DFT results

crystal  space group  theory  remark  result
Cd2Zn2STe3  Pm  DFT-r2SCAN  -  ρ_calc 5.451 g/cm³; mean nearest-neighbour distance 2.587 angstrom; unit-cell edge length a 7.492 angstrom; unit-cell edge length b 4.345 angstrom; cell length c 7.622 angstrom; conventional unit-cell parameter β 108.9 degrees
ordered YScSe₀.₅S₁.₅  Pm  SCAN  doubtful: it includes the strain energy of another functional's geometry  enthalpy of formation -2.08 eV/atom
GeIr₂LaSi  I4mm  AM05  -  near-Fermi-level density of states (DOS, window half-width ≈ 0.2 eV) 0.392 states/eV per atom
STe₅Zr₃  P3m1  rVV10  -  cell volume per atom 30.0 Å³ per atom